Calculations on orthorhombic CdSO4 (cadmium(II) sulfate) (Pmn2_1) (using the MgSO4 cell parameters) with HSE yield a mean nearest-neighbor separation of 1.572 Å and an average nearest-neighbor distance at the 6-coordinate Cd site of 2.238 Å. With r²SCAN, we obtain for hexagonal Ni3InSn2 (P6/mmm) ((0001) biaxial strain, ε = +1.5%) an a-axis length of 5.356 Å, a c-axis lattice parameter of 4.195 Å, a theoretical density of 8.419 g/cc, a mean nearest-neighbor separation of 2.618 Å, a shortest Sn–neighbor distance in the first coordination shell of 2.606 Å and a maximum first-shell Sn–neighbour separation r_max of 2.606 Å. With GGA-PBEsol, we obtain for rhombohedral ZnSnSbBi (R3m) an elastic Debye temperature θ_D of 161.0 K. Calculations on orthorhombic LaTiC (Pmmn) with r²SCAN yield a ρ(300 K) of 90 uOhm cm.